- zinc-blende GaP (space group F-43m, No. 216), O replacing P, charge 0, spin 1/2, about C3v symmetry, nucleus: P with 4 Ga at 2.35 to 2.36 Å, 2.36 Å from the atom with the most spin, mean of 3 alike: hybrid DFT (HSE06) (remark: the isotropic part lacks core polarization) ³¹P principal hyperfine coupling constant (smallest in magnitude) 64.8 MHz, median-magnitude eigenvalue of A(³¹P) 68.3 MHz, ³¹P A-tensor principal component of greatest magnitude 106 MHz
- α-quartz SiO2 (space group P3221, No. 154), pair made of C replacing O and P replacing Si, charge +1, spin 1, about C1 symmetry, nucleus: P with 3 O at 1.53 Å and 1 C at 1.71 Å, part of the defect, 1.71 Å from the atom with the most spin: hybrid DFT (HSE06) (remark: the isotropic part lacks core polarization) ³¹P principal hyperfine coupling constant (smallest in magnitude) -62.3 MHz, median-magnitude eigenvalue of A(³¹P) -65.1 MHz, ³¹P A-tensor principal component of greatest magnitude -79.1 MHz
- zinc-blende InP (space group F-43m, No. 216), pair made of a vacant In site and a vacant P site, charge +1, spin 1/2, about Cs symmetry, nucleus: P with 4 In at 2.55 to 2.57 Å, 4.07 Å from the atom with the most spin: hybrid DFT (HSE06) (remark: the isotropic part lacks core polarization) ³¹P principal hyperfine coupling constant (smallest in magnitude) 11.6 MHz, median-magnitude eigenvalue of A(³¹P) 12.1 MHz, ³¹P A-tensor principal component of greatest magnitude 57.4 MHz